{"formula": "amorphous indium gallium zinc oxide with an atomic ratio of In:Ga:Zn = 4:2:3", "case": "O atom (bonded to 2 In and 2 Zn; 2.87 Å from the defect) at an O vacancy (charge +2; the missing O was bonded to 2 In, 1 Ga and 1 Zn; nearest metals Ga at 2.0 Å, In at 2.1 Å, In at 2.5 Å, Zn at 2.6 Å and Zn at 3.2 Å)", "xc": "HSE06 on r2SCAN geometries", "remark": "such values missed their lab check; a learned potential made the glass", "NQCC C_Q for ¹⁷O [MHz]": -2.38}
{"formula": "bismuth ad-atom on a free-standing single sheet of hexagonal BN", "xc": "dielectric-dependent range-separated hybrid r2SCAN", "remark": "the conduction band edge is a weakly bound state; such values missed their lab check", "(+/0) CTL below the CBM [eV]": 6.02, "(0/−) CTL below the CBM [eV]": 1.38}
{"formula": "interstitial C at the asymmetric 48.9° grain boundary (1 -4 0)/(-10 -2 7) (Σ51) in bcc Mo", "case": "site ranked 117 of 123 from the most stable by a learned potential, 0.81 solute atoms per nm²", "xc": "r²SCAN", "shortest C–Mo interatomic distance [Å]": 1.93, "Q_Bader of solute C [e]": -1.54, "Voronoi volume of the C solute [Å³]": 9.2}
{"formula": "non-crystalline Ga-Zn oxide of metal composition Ga:Zn = 1:1", "case": "O atom (bonded to 3 Ga; 2.50 Å from the defect) at an O vacancy holding one H (charge -1; as H on metal; the missing O was bonded to 3 Ga; nearest metals Ga at 1.8 Å, Ga at 1.9 Å, Ga at 2.3 Å, Zn at 3.1 Å and Zn at 3.2 Å)", "xc": "LAK on r2SCAN geometries", "remark": "such values missed their lab check; a learned potential made the glass; metals trap two of the electrons, and in HSE06 such forms are almost never as stable as charge +1", "NQCC C_Q for ¹⁷O [MHz]": 4.92}
{"formula": "MoSi₂ (molybdenum disilicide)", "sg": "No. 139", "case": "Ge-for-Mo substitution", "xc": "PBEsol + defect scattering theory", "remark": "not checked against measurements; only the initial slope, as a whole at.% may add far less; may not be converged with the cell's size", "orientationally averaged specific residual resistivity (dilute limit) [μΩ cm per at.%]": 320}
{"formula": "Cl on O's site in amorphous InGaZnO4 of low density (5.53 g/cm³)", "case": "at an O site originally bonded to Ga at 1.87 Å, In at 2.11 Å, In at 2.24 Å, In at 2.42 Å, Fermi level at the conduction band minimum, against ½Cl2 and ½O2", "xc": "r²SCAN", "remark": "a learned potential made the glass; not checked against measurements; one site in one model; includes a lasting rearrangement of the glass", "E_f (q = +1) [eV]": 2.23}
{"formula": "gas-phase dissociation InMe(nBu)⁻ → In(nBu) + CH3⁻", "xc": "ωB97M-V//ωB97X-D3(BJ)", "remark": "not checked against measurements", "dissociation energy at 0 K [eV]": 2.40}
{"formula": "amorphous indium gallium zinc oxide with an atomic ratio of In:Ga:Zn = 10:1:1", "case": "In atom (with a share of the trapped electrons; neighbours O at 2.16, 2.18 and 2.22 Å; nearest metal In at 2.90 Å; 2.62 Å from the defect) at interstitial H (charge -1; as a hydroxyl; nearest metals In at 2.4 Å, In at 2.5 Å, In at 2.5 Å, In at 2.6 Å and In at 3.1 Å)", "xc": "LAK ΔSCF on r2SCAN geometries", "remark": "not checked against measurements; a learned potential made the glass; it may ionize in a larger cell; metals trap two of the electrons, and in HSE06 such forms are almost never as stable as charge +1; includes a lasting rearrangement of the glass; without the cell's charged background, about 0.2 eV higher per unit of positive charge", "In 3d chemical shift in binding energy, referenced to the average of all In sites in the defect-free film [eV]": -0.49}
{"formula": "Ca₃Hg₂", "sg": "No. 127", "case": "r2SCAN-optimized geometry", "xc": "r2SCAN+SOC + Boltzmann transport with a constant mean free path", "remark": "the same calculation in r2SCAN missed its lab check", "nH(295 K) from the magnitude of the mean Hall coefficient [×10²² cm⁻³]": 3.76, "Hall mobility per nm of mean free path at 295 K [cm2/V·s]": 0.774}
{"formula": "non-crystalline Ga-Zn oxide of metal composition Ga:Zn = 1:2", "case": "interstitial H (charge 0; as H on metal; nearest metals Zn at 1.7 Å, Zn at 1.9 Å, Zn at 2.9 Å, Zn at 3.0 Å and Ga at 3.1 Å)", "xc": "r²SCAN", "remark": "not checked against measurements; a learned potential made the glass; this form is never the stable one in HSE06", "rms width of the whole ESR spectrum from In, Ga and H hyperfine coupling [mT]": 12.1, "standard deviation of the complete electron paramagnetic resonance line shape from hyperfine coupling to all indium, gallium and hydrogen nuclei but the single largest contributor [mT]": 1.6, "participation ratio (PR) of the spin density as a fraction of a roughly 160-atom cell": 0.053}
{"formula": "silanol-terminated SiO₂ (α-cristobalite, (101) face) with 4.9 single ≡Si–OH sites per nm²", "case": "C atom (in C6H16NSi; bonded to 3 H and Si; one of 2 alike) of the adsorbed product of the step O-H* + SiMe3(NEt2) → O-SiMe2(NEt2)* + CH4, 0.61 nm⁻² coverage", "xc": "r2SCAN ΔSCF on r2SCAN+rVV10 geometries", "remark": "its lab check passed, but had no case like this; the product may have lower forms", "C 1s BE (vs. E_vac of the adsorbate-free surface, one-point calibration to experiment) [eV]": 289.94}
{"formula": "Si (silicon)", "case": "pair made of a substitutional Zn atom and a substitutional Zn atom, charge -1, spin 1/2, about C2h symmetry, nucleus: Si with 1 Zn at 2.33 Å and 3 Si at 2.33 to 2.36 Å, 4.02 Å from the atom with the most spin, mean of 2 alike", "xc": "DD-PBE0 on HSE06 geometries", "remark": "probably depends on the cell's size", "Voronoi spin population of the atom [electrons]": 0.002}